DFT results

GGA-PBEsol run on tetragonal Mg-Nb-Ir compound MgNb2Ir3 [P4/mmm, no. 123] finished: N(E) within ~0.2 eV of E_F = 0.792 states/eV per atom, modulus of rigidity (Hill average) = 91.10 GPa, Hill-averaged Young's modulus = 238.4 GPa, single-crystal elastic constant C11 = 315.5 GPa, single-crystal elastic constant C12 = 154.8 GPa, single-crystal elastic constant C13 = 162.4 GPa
optB88-vdW run on tetragonal Ti2CuGe (titanium copper germanide) [P4/mmm, no. 123], biaxially strained by +1% in the (001) plane finished: N(E) within ~0.2 eV of E_F = 1.007 states/eV per atom, avg. Fermi velocity v_F = 2.403 10⁵ m/s, E_strained − E_unstrained = 0.926 meV atom⁻¹, ⟨σ_∥⟩ (tension positive) = 1.038 GPa
OFR2 run on trigonal Ru-Al compound RuAl5 [P-3m1, no. 164] finished: N(E) within ~0.2 eV of E_F = 0.460 states/eV per atom
HSEsol run on tetragonal ordered Zn0.5Cd0.5Se [P4/mmm, no. 123] finished: N(E) within ~0.2 eV of E_F = 0.195 states/eV per atom, avg. Fermi velocity v_F = 3.446 10⁵ m/s
GGA-PBEsol run on hexagonal Ti2Si3 (titanium silicide) [P63/mmc, no. 194] finished: N(E) within ~0.2 eV of E_F = 0.468 states/eV per atom, modulus of rigidity (Hill average) = 54.50 GPa, Hill-averaged Young's modulus = 142.1 GPa, single-crystal elastic constant C11 = 141.9 GPa, single-crystal elastic constant C12 = 86.05 GPa, single-crystal elastic constant C13 = 115.8 GPa
r2SCAN+rVV10 run on cubic Ti-W compound TiW2 [Fd-3m, no. 227] finished: N(E) within ~0.2 eV of E_F = 0.386 states/eV per atom, free-carrier plasma energy averaged over all directions = 4.705 eV, direction-averaged ρλ = 15.62 10⁻¹⁶ Ω m², relative energy E_rel (reference: P-3m1 structure) = 116.0 meV atom⁻¹
GGA-PBEsol run on BaGa3Al [I4mm] finished: N(E) within ~0.2 eV of E_F = 0.298 states/eV per atom
HSE run on cubic Ti-Al compound TiAl7 [Fm-3m, no. 225] finished: N(E) within ~0.2 eV of E_F = 0.536 states/eV per atom
r²SCAN run on cubic Mn2FeGa (remark: doubtful) finished: N(E) within ~0.2 eV of E_F = 0.656 states/eV per atom, spin polarisation near the Fermi level = 34.43 %
HSE run on orthorhombic WP2, +2% biaxial strain in (001), no Poisson relaxation finished: N(E) within ~0.2 eV of E_F = 0.151 states/eV per atom, E_strained − E_unstrained = 18.22 meV atom⁻¹, ⟨σ_∥⟩ (tension positive) = 9.581 GPa
HLE17 run on tetragonal In-Bi compound InBi [P4/nmm, no. 129], under +2.25% shear between [100] and [001] (remark: doubtful) finished: N(E) within ~0.2 eV of E_F = 0.269 states/eV per atom
HSE run on tetragonal V-Tl compound V2Tl [I4/mmm, no. 139], using the Nb2Tl cell parameters finished: N(E) within ~0.2 eV of E_F = 0.565 states/eV per atom, avg. Fermi velocity v_F = 4.673 10⁵ m/s